Computed values

LDA run on orthorhombic germanium(II) sulfide in Pnma, No. 62, nanosheet, number of layers: 2 (remark: doubtful) finished: cleavage energy = 0.55 J/m2
rev-vdW-DF2 run on ordered W0.25Mo0.75Te1.5S0.5 in Pm, No. 6 finished: density ρ = 7.572 g/cm3, average nearest-neighbor distance ⟨dNN⟩ = 2.572 Å, a-axis length = 5.942 Å, unit-cell parameter b = 3.442 Å, c lattice constant = 13.96 Å, conventional unit cell angle β = 90.01 deg
SCAN run on CuAl3 in C2/m, No. 12 finished: D(E) averaged from about 0.4 eV below to about 0.4 eV above EF = 0.344 states/eV per atom
r2SCAN+rVV10 run on Si4GeC3 in P-43m, No. 215, nitrogen atom occupying a germanium lattice site, substitution level 1/4 (remark: doubtful: it includes the strain energy of another functional's geometry) finished: ΔE_sub = -4.95 eV